Within r2SCAN+rVV10, H2 adsorbed on amorphous SiO2 with 4.1 OH per nm² after the reaction O-H* + CoCp2 → O-Co(C5H5)* + CpH (1.45 nm² cell) (remark: one patch of a glass that a learned potential made; the precursor's own reaction is doubtful; the slab has a lower form) is found to have a shortest distance from the molecule's H to the surface's Co of 1.60 Å, an adsorption-induced strain of the molecule's most stretched H–H bond of 14 % and a net Bader charge of the adsorbed molecule of 0.00 e.